Calculated properties

We ran an independent-particle absorption spectrum (r²SCAN, shifted to HSE06's gap) on RhBiO3 (Cmcm, #63) (gap: HSE06, wavelength: 589, thickness: 500) and found that its calculated energy of the absorption threshold above the fundamental gap is 0.32 eV, its refractive index n (λ = 589 nm) is 3.23 and its refractive-index anisotropy at 589 nm is 0.304. When Ti12O23(O2) (Cm) (gap: HSE06, wavelength: 589, thickness: 500) is calculated with an independent-particle absorption spectrum (r²SCAN, shifted to HSE06's gap), the calculated energy of the absorption threshold above the fundamental gap is 0.11 eV, the refractive index n (λ = 589 nm) is 2.30 and the refractive-index anisotropy at 589 nm is 0.080. We ran an independent-particle absorption spectrum (r²SCAN, shifted to HSE06's gap) on Sr2SbAs3O12 (P-31m, #162) (gap: HSE06, wavelength: 589, thickness: 500) and found that its calculated energy of the absorption threshold above the fundamental gap is 0.54 eV, its refractive index n (λ = 589 nm) is 1.80 and its refractive-index anisotropy at 589 nm is 0.047.